Calculated properties

compound	case	functional	remark	result
amorphous Ga-Zn oxide (Ga:Zn = 1:1)	Zn atom (bonded to 4 O at 1.90 to 2.21 Å), defect-free, quenched sample 5	LAK on r2SCAN geometries	such values missed their lab check; a learned potential made the glass	electric quadrupole interaction constant C_Q(⁶⁷Zn) -23.1 MHz
amorphous In-Zn-O with In:Zn = 1:2	Zn atom (bonded to 4 O at 1.94 to 2.17 Å), quenched structure 3, no defects	r2SCAN with semicore states	such values missed their lab check; a learned potential made the glass	electric quadrupole interaction constant C_Q(⁶⁷Zn) 22.9 MHz
a-InGaZnO (In:Ga:Zn = 1:3:6)	Zn atom (bonded to 4 O; 3.21 Å from the defect) at an O vacancy (charge +2; the missing O was bonded to 1 Ga and 3 Zn; nearest metals Zn at 2.0 Å, Zn at 2.1 Å, Zn at 2.1 Å, Ga at 2.5 Å and Zn at 3.2 Å)	r2SCAN	such values missed their lab check; a learned potential made the glass	electric quadrupole interaction constant C_Q(⁶⁷Zn) 19.2 MHz; electric-field-gradient (EFG) asymmetry η 0.55
amorphous Ga-Zn-O with Ga:Zn = 1:2	Zn atom (bonded to 5 O; to 4 O without the defect; 2.71 Å from the defect) at interstitial H (charge +1; as a hydroxyl; nearest metals Ga at 2.4 Å, Zn at 2.5 Å, Zn at 2.5 Å, Zn at 2.7 Å and Zn at 2.7 Å)	r2SCAN	such values missed their lab check; a learned potential made the glass; includes a lasting rearrangement of the glass; the sign means little, as η is near 1	electric quadrupole interaction constant C_Q(⁶⁷Zn) -11.9 MHz; electric-field-gradient (EFG) asymmetry η 0.98
amorphous Ga-Zn-O with Ga:Zn = 1:5	Zn atom (bonded to 4 O; 3.39 Å from the defect) at an O vacancy (charge +2; the missing O was bonded to 4 Zn; nearest metals Zn at 2.1 Å, Zn at 2.4 Å, Zn at 2.5 Å, Zn at 2.5 Å and Zn at 3.0 Å)	r2SCAN	such values missed their lab check; a learned potential made the glass	electric quadrupole interaction constant C_Q(⁶⁷Zn) 34.1 MHz; electric-field-gradient (EFG) asymmetry η 0.45
amorphous In-Zn-O with In:Zn = 1:3	Zn atom (bonded to 4 O; 2.57 Å from the defect) at an O vacancy (charge 0; the missing O was bonded to 4 Zn; nearest metals Zn at 1.2 Å, Zn at 1.5 Å, Zn at 2.6 Å, Zn at 3.0 Å and Zn at 3.0 Å)	LAK on r2SCAN geometries	such values missed their lab check; a learned potential made the glass; it may ionize in a larger cell; includes a lasting rearrangement of the glass	electric quadrupole interaction constant C_Q(⁶⁷Zn) 23.4 MHz
amorphous In-Ga-Zn oxide (In:Ga:Zn = 2:1:3)	Zn atom (bonded to 4 O; 3.00 Å from the defect) (the higher in coupling of 2 such) at interstitial H (charge -1; as a hydroxyl; nearest metals In at 2.5 Å, In at 2.5 Å, Zn at 2.9 Å, In at 2.9 Å and Zn at 3.0 Å)	r2SCAN	such values missed their lab check; a learned potential made the glass; metals trap two of the electrons, and in HSE06 such forms are almost never as stable as charge +1; includes a lasting rearrangement of the glass	electric quadrupole interaction constant C_Q(⁶⁷Zn) 27.5 MHz; electric-field-gradient (EFG) asymmetry η 0.61
amorphous Ga-Zn-O with Ga:Zn = 2:1	Zn atom (bonded to 4 O at 1.93 to 2.31 Å), quenched structure 3, no defects	LAK on r2SCAN geometries	such values missed their lab check; a learned potential made the glass	electric quadrupole interaction constant C_Q(⁶⁷Zn) 34.6 MHz